Computed values

formula; space group; case; theory; remark; result
Al2KGeAs; P3m1, No. 156; temperature: 300; Boltzmann equation in PET-MAD, on a structure that the potential relaxed and DFT didn't; -; "mean lattice thermal conductivity at 300 K by the Boltzmann equation in a learned potential 4.87 W/(m K); lattice thermal conductivity in its best direction at 300 K by the Boltzmann equation in a learned potential 6.46 W/(m K); lattice thermal conductivity in its worst direction at 300 K by the Boltzmann equation in a learned potential 1.69 W/(m K); ratio of the best direction's lattice thermal conductivity to the worst's at 300 K by the Boltzmann equation in a learned potential 3.82; mean lattice thermal conductivity with one isotope of each element at 300 K by the Boltzmann equation in a learned potential 4.94 W/(m K); mean width of the phonons, as a share of their frequency, at 300 K by the Boltzmann equation in a learned potential 1.43 %"
ZrTaCN; P4/nmm; -; r2SCAN; -; energy of formation -1.28 eV per atom
ScSiSe3; R-3, No. 148; temperature: 300, bands: hse06, carriers: electrons, doping: 19; perturbation theory (r2SCAN); -; electronic permittivity, as AMSET was given it 7.2
Hg4AuPt3Sc4; P4mm, No. 99; -; r2SCAN; -; energy of formation -0.80 eV per atom
Bi3Pr3Li6Te4O24; I4132, No. 214; -; HSE06; 4f levels left out; calculated least direct gap 4.75 eV
monoclinic Al13Co4; C2/m, No. 12; (110) slab, spin-paired calculation; r2SCAN; -; surface energy 1.51 J/m²
Ta3TiS8; P-3m1, No. 164; -; vdW-DF-cx; -; "density 6.27 g/cm³; energy above competing phases 9 meV/atom; states at Fermi level 0.44 per eV per atom"
TeS; P3221, No. 154; -; r2SCAN+D4; -; energy of formation 0.05 eV per atom
GaSbO4; P-421m; -; r2SCAN; -; bulk modulus 214 GPa
AlZnAsSe; R3m, No. 160; temperature: 300; Boltzmann equation in r2SCAN+rVV10; -; "mean lattice thermal conductivity in r2SCAN with dispersion forces at 300 K 18.9 W/(m K); lattice thermal conductivity in its worst direction at 300 K by the Boltzmann equation in r2SCAN 16.57 W/(m K); ratio of the best direction's lattice thermal conductivity to the worst's at 300 K by the Boltzmann equation in r2SCAN 1.21; mean width of the phonons, as a share of their frequency, at 300 K by the Boltzmann equation in r2SCAN 0.63 %; share of the lattice thermal conductivity that is tunnelling between modes at 300 K by the Boltzmann equation in r2SCAN 0.32 %"
PbTl4Te3; I4/mcm, No. 140; temperature: 600, bands: hse06, doping: 21; Boltzmann transport with scattering in proportion to the density of states (r2SCAN's bands fitted to HSE06's, with spin-orbit coupling); -; Seebeck coefficient with 10²¹ holes per cm³ at 600 K, with scattering in proportion to the density of states -47 μV/K
K2CdZnP2; Pmm2; temperature: 300, mass of: P, mass: 10.0; Boltzmann equation in r2SCAN+rVV10, with P's mass set to 10; -; "share of the lattice thermal conductivity that is tunnelling between modes at 300 K by the Boltzmann equation in r2SCAN, with one element's mass changed 3.77 %; share of the heat-carrying phonons' scattering that is by four-phonon collisions at 300 K by the Boltzmann equation in r2SCAN, with one element's mass changed 12.7 %; free path beyond which half of the heat is carried at 300 K by the Boltzmann equation in r2SCAN, with one element's mass changed 20.9 nm; lattice thermal conductivity along a at 300 K by the Boltzmann equation in r2SCAN, with one element's mass changed 3.68 W/(m K); lattice thermal conductivity along b at 300 K by the Boltzmann equation in r2SCAN, with one element's mass changed 1.26 W/(m K); lattice thermal conductivity along c at 300 K by the Boltzmann equation in r2SCAN, with one element's mass changed 3.13 W/(m K)"